crystal, case, functional, remark, result
gas-phase reaction SnCl3(NEtMe) → SnCl2(NEtMe) + Cl, -, ωB97M-V//PBE0-D3(BJ), -, bond strength as the dissociation enthalpy at T = 298 K 327.7 kJ mol⁻¹; ΔG_rxn at 298 K and 1 bar 282 kJ mol⁻¹; ΔG_rxn at 500 K and 1 bar 251 kJ mol⁻¹; ΔG_rxn at 700 K and 1 bar 220 kJ mol⁻¹
gas-phase reaction Sr(mmp)2 → Sr(mmp) + mmp, mmp: 1-methoxy-2-methyl-2-propoxo, PBE0-D3(BJ), not checked against measurements, bond strength as the dissociation enthalpy at T = 298 K 410.0 kJ mol⁻¹; ΔS of reaction at T = 298 K and p = 1 bar 203 J/(mol K)